When Ni₆Er₃Si₂ in Im3̄m, #229 is calculated with DFT-r2SCAN, the interband imaginary permittivity ε″ at 0.5 eV is 88, the interband imaginary permittivity ε″ at 0.75 eV is 62, the interband imaginary permittivity ε″ at 1 eV is 28, the interband imaginary permittivity ε″ at 1.25 eV is 21, the interband imaginary permittivity ε″ at 1.5 eV is 33 and the interband imaginary permittivity ε″ at 2 eV is 27.

We ran r²SCAN+rVV10 on C₁₃H₁₇BrClNO₂ in P2₁, #4 and found that its n(N 2p) per atom summed over filled states is 3.5, its barycentre of the filled part of the N 2p band referenced to the valence band edge Ev is -2.95 eV, its n(Br 4p) per atom summed over filled states is 5.1, its barycentre of the filled part of the Br 4p band referenced to the valence band edge Ev is -1.52 eV, its n(Cl 3p) per atom summed over filled states is 5.2 and its barycentre of the filled part of the Cl 3p band referenced to the valence band edge Ev is -2.19 eV.

We ran DFT-r2SCAN on AgPtMg₃ in Cmcm, #63 and found that its Bader volume averaged over Mg sites is 6.8 Å^3, its Bader volume averaged over Pt sites is 38.1 Å^3 and its Bader volume averaged over Ag sites is 29.4 Å^3.

When CuPtSrGe₂ in I4̄m2, #119 is calculated with DFT-r2SCAN, the formation energy from the elements is -0.6 eV per atom.

When In₅La₉S₂₁ in R3, #146 is calculated with r²SCAN shifted to the HSE06 gap, the refractive index for 589 nm light polarised normal to the c axis is 2.68 and the refractive index along the c axis at 589 nm is 2.67.

We ran r²SCAN+rVV10 on CsTl2BS3 in P21/m and found that its n(S 3p) per atom summed over filled states is 4.6 and its barycentre of the filled part of the S 3p band referenced to the valence band edge Ev is -2.12 eV.

When Rh₅NbMg₂B₂ in P4/mbm, #127 is calculated with DFT-r2SCAN, the ε1 at 633 nm is 6.9 and the optical dielectric constant (imaginary part, 633 nm) is 19.

When ordered Sc₂Te₂.₅S₀.₅ in C2/m, #12 is calculated with r²SCAN+rVV10, the resistivity–mean free path product along the worst axis is 104 ×10⁻¹⁶ Ω m².

When CuIr₂La₄ in C2/m, #12 is calculated with DFT-r2SCAN, the elastic stiffness constant C46 is 1.1 GPa.

When RhSrBa₂O₆ in C2/m, #12 is calculated with DFT-r2SCAN, the E_above_hull is 0.0 meV/atom, the cohesive energy is 5.02 eV per atom and the mass density is 5.99 g/cm³.

We ran GW (G₀W₀@r²SCAN) on ZnCaO₂ in Pnma, #62 and found that its calculated smallest direct gap is 4.37 eV, its quasiparticle weight at the valence band maximum is 0.77, its QP weight at the CBM is 0.83, its calculated Eg^SOC is 4.30 eV and its calculated spin-orbit-corrected direct band-gap energy is 4.37 eV.

When Fe₂Y₃Ge₇ in Cmmm, #65 is calculated with DFT-r2SCAN, the calculated VBM–CBM gap is 0.0 eV.

When La₄SbSe₃ in I4/mmm, #139 is calculated with r²SCAN+rVV10, the bulk modulus B0 is 70 GPa.

We ran DFT-HSE06 on Eu₄RbF₁₀ in I4/mmm, #139 and found that its calculated band gap in one spin channel is 8.23 eV.

When Ga₄Co₅Y₂ in Fmmm, #69 is calculated with DFT-r2SCAN, the yttrium 4d density of states at the Fermi energy per eV per yttrium atom is 0.48, the cobalt 3d density of states at the Fermi energy per eV per cobalt atom is 0.45, the gallium 4s density of states at the Fermi energy per eV per gallium atom is 0.027 and the gallium 4p density of states at the Fermi energy per eV per gallium atom is 0.25.

We ran DFT-r2SCAN on Ni₄V₅P₄ in I4/m, #87 and found that its interband imaginary permittivity ε″ at 0.5 eV is 72, its interband imaginary permittivity ε″ at 0.75 eV is 56, its interband imaginary permittivity ε″ at 1 eV is 44, its interband imaginary permittivity ε″ at 1.25 eV is 33, its interband imaginary permittivity ε″ at 1.5 eV is 26 and its interband imaginary permittivity ε″ at 2 eV is 22.